{"compound": "bare W(110) slab", "system": "full inhibitor layer of (dimethylamino)trimethylsilane (bound by SiMe3(NMe2) → SiC5H14N* + ½ H2), 1.48 nm² cell, 2.0 molecules per nm²", "method": "rev-vdW-DF2//r2SCAN+rVV10", "remark": "r2SCAN+rVV10 missed its lab check on layers' densities and losses", "total reaction energy of the layer divided by its number of molecules [eV]": -1.21, "reaction energy of re-inserting the least stable molecule into the layer [eV]": -1.09}
{"compound": "amorphous oxide of In and Zn in the atomic ratio 1:1", "system": "O atom (bonded to 3 In and 1 Zn; 3.50 Å from the defect) at an O vacancy (charge 0; the missing O was bonded to 3 In and 1 Zn; nearest metals Zn at 1.8 Å, In at 2.0 Å, In at 2.5 Å, In at 2.7 Å and Zn at 2.8 Å)", "method": "HSE06 on r2SCAN geometries", "remark": "such values missed their lab check; a learned potential made the glass", "¹⁷O quadrupole coupling C_Q (eQV_zz/h) [MHz]": -3.85}
{"compound": "amorphous oxide of In and Zn in the atomic ratio 5:1", "system": "O atom (bonded to 4 In at 2.10 to 2.38 Å), defect-free, quenched sample 1", "method": "r2SCAN", "remark": "such values missed their lab check; a learned potential made the glass", "¹⁷O quadrupole coupling C_Q (eQV_zz/h) [MHz]": 2.10, "asymmetry ηQ of the quadrupole coupling tensor": 0.81}
{"compound": "the gas-phase ion-pair formation e⁻ + SiMe3(NH2) → SiMe3⁺ + NH2⁻ + e⁻", "method": "PBE0-D3(BJ)//ωB97X-D3(BJ)", "remark": "not checked against measurements", "0 K thermochemical threshold energy [eV]": 10.13}
{"compound": "an extra F atom in amorphous Ti35Al15N50", "system": "in one cell, at the most stable site, with nearby atoms Al 1.82, Al 1.97, Ti 2.27 Å away", "method": "r2SCAN", "remark": "a learned potential made the glass", "F Bader charge [e]": -0.94, "approximate partial volume of F [Å3]": -0.5, "maximum atomic displacement in the host (occurring for N) [Å]": 0.20}
{"compound": "gaseous CHF2CF2CH2F", "system": "name: 1,1,2,2,3-pentafluoropropane", "method": "B2GP-PLYP-D3(BJ)//ωB97X-D3(BJ)", "vertical ionization energy [eV]": 12.45, "adiabatic ionization potential [eV]": 11.31}
{"compound": "Hf3Cu4Ge2", "space_group": "P-62m", "system": "r2SCAN structure", "method": "r2SCAN + SOC + Boltzmann transport with a constant mean free path", "remark": "the same calculation in r2SCAN missed its lab check", "Hall carrier concentration nH at 295 K (from the magnitude of the mean RH) [×10²² cm⁻³]": 1.59, "Hall mobility at 295 K normalized to a 1 nm mean free path [cm²/Vs]": 1.31}
{"compound": "free pair of neutral barium and platinum atoms", "system": "lowest electronic state found, relative to the separate atoms", "method": "scalar-relativistic MP2", "remark": "not checked against measurements", "pair interaction energy at an interatomic distance of 0.45 Å [eV]": 6356.6, "pair interaction energy at an interatomic distance of 0.5 Å [eV]": 4599.3, "pair interaction energy at an interatomic distance of 0.6 Å [eV]": 2559.2, "pair interaction energy at an interatomic distance of 0.7 Å [eV]": 1474.0, "pair interaction energy at an interatomic distance of 0.9 Å [eV]": 550.5, "pair interaction energy at an interatomic distance of 1 Å [eV]": 342.0}
{"compound": "B-Ta2O5", "system": "Si_O center, on the 4e site with 2 Ta neighbours at a mean 1.91 Å", "method": "r2SCAN with HSE06 band edges", "remark": "an unsure finite-size correction", "ZPL energy for hole capture by the +4 charge state [eV]": 3.38, "dFC (hole capture, initial charge state +4) [eV]": 1.54, "average phonon energy for hole capture in charge state +4 [meV]": 60, "lower limit of the Huang-Rhys parameter for hole capture at q = +4": 25.7, "classical activation barrier to radiationless hole capture at a centre of charge +4 [eV]": 0.55, "emission bandwidth at 300 K for hole capture by a center of charge +4 [eV]": 0.79}
{"compound": "one extra Ga atom in 7% F fluorosilicate glass (SiOF)", "system": "charge +3, Fermi level at mid-gap, mean over cells' lowest sites", "method": "r2SCAN", "remark": "not checked against measurements; the glass is a bond-switching model", "solution energy referenced to bulk Ga [eV]": 7.64, "solution energy referenced to the isolated Ga atom [eV]": 4.80}
{"compound": "amorphous SiO2 film surface with an areal OH density of 4.1/nm²", "system": "reaction O-[C3H9Si]* + WF6 → O-WF5* + [C3H9Si]F at a full inhibitor layer of (dimethylamino)trimethylsilane (bound by SiMe3(NMe2) + H* → SiC3H9* + C2H7N; 2.8 per nm²), 1.45 nm² cell", "method": "rev-vdW-DF2//r2SCAN+rVV10", "remark": "not checked against measurements; one patch of a glass that a learned potential made; the slab has a lower form", "transition-state energy relative to the separated reactants [eV]": 1.48, "activation energy Ea referenced to the adsorbed state [eV]": 1.74, "energy change of reaction from isolated reactants to adsorbed products [eV]": -0.04, "reaction energy from the separated reactants to the separated products [eV]": -0.25}
{"compound": "gaseous Sn(NEtMe)3⁺", "system": "singlet, cation of: tris(ethylmethylamido)tin", "method": "ωB97X-D3(BJ)", "remark": "the ion is at best metastable", "minimum Sn–N distance between central atom and ligand [Å]": 1.940, "center-to-ligand d_max(Sn–N) [Å]": 1.947, "minimum bond angle θ(N–Sn–N) [degrees]": 113, "largest angle subtended at Sn by two N atoms [degrees]": 133}
{"compound": "the aqueous cleavage of the Si-N bond of Si(OSi(OH)3)(OH)2-NHSiH3 (a cluster model of nitride with silica on it) by F⁻", "system": "3 further explicit waters, etchant at 1 mol/L, associative path", "method": "ωB97M-V/C-PCM//B3LYP-D4", "remark": "this method missed its lab check", "G(product complex) − G(separated reactants) at 25 °C [kJ mol⁻¹]": -21.8}
{"compound": "a-Si3N4 with 4.3 NH2/nm² and 4.3 NH/nm²", "system": "tricarbonyl(trimethylenemethane)ruthenium adsorbed on a full inhibitor layer of 2,2,6,6-tetramethyl-3,5-heptanedione (enol) (bound by Hthd + NH2* → C11H19O2* + NH3; 1.7 per nm²), less one molecule per cell,, 1.16 nm² cell", "method": "r2SCAN+rVV10", "remark": "one patch of a glass that a learned potential made; the reference layer relaxed to a lower form; the slab has a lower form", "nearest molecule-to-inhibitor H-H distance [Å]": 2.13, "precursor Ru height relative to the top of the undisturbed layer (highest heavy atom) [Å]": -1.0, "q_Bader of the adsorbed molecule [e]": -0.03}
{"compound": "B3 AlSb", "system": "N_Sb center", "method": "r2SCAN+rVV10", "nearest-neighbor N-Al distance (charge state -2) [Å]": 2.00, "nitrogen displacement from the lattice site in the -2 charge state [Å]": 0.05}
{"compound": "an isolated pair of neutral Hg and Bi atoms", "system": "lowest electronic state found, spin-unrestricted", "method": "scalar-relativistic Hartree-Fock", "remark": "unlike r2SCAN's", "Nα − Nβ at R = 2.2 Å": 3}